Simulation summary

Compound	Space group	System	Functional	Remark	Result
In$_3$GaBr$_3$	Pm$\bar{3}$m, cubic	-	DFT (LDA)	doubtful	density of states within about 0.4 eV of the Fermi level 0.278 states/eV per atom
Zr$_2$Fe	I4/mcm, tetragonal	Al dopant on a Fe site, substitution level 1/8	DFT (LDA)	-	density of states within about 0.4 eV of the Fermi level 1.117 states/eV per atom
Zn$_2$SSe	P$\bar{4}$m2, tetragonal	Mn dopant on a Zn site, dopant: Mn, 12.5%	DFT (PBEsol)	-	lattice constant a 3.896 Å; lattice constant c 5.507 Å; mean distance from the doped site to its 4 nearest neighbours 2.414 Å; change in volume per atom 0.898 %
C11b TaNi$_2$	-	-	DFT (PBEsol)	-	density of states within about 0.4 eV of the Fermi level 0.486 states/eV per atom